Calculations on Al₃CoPtIr (P4mm, tetragonal) (uniaxial strain ∥ [100]: -1.6%) with PBEsol yield a volume of 13.0 A^3/atom. With BLYP+D3(BJ), we obtain for TlGa3AlN5 (R3m) a volume of 12.7 A^3/atom. With PBEsol, we obtain for MnNiF4 (Cmmm) (-1.6% uniaxial strain along [100]) a unit cell dimension a of 6.590 Å, a unit-cell parameter b of 6.738 Å, a unit-cell edge length c of 3.182 Å, a mass density of 4.457 g/cm^3, an average nearest-neighbor distance of 2.015 Å and a shortest Ni nearest-neighbour distance of 1.999 Å. Calculations on rhombohedral BiAlO₃ with r2SCANh yield a calculated E_gap of 3.98 eV.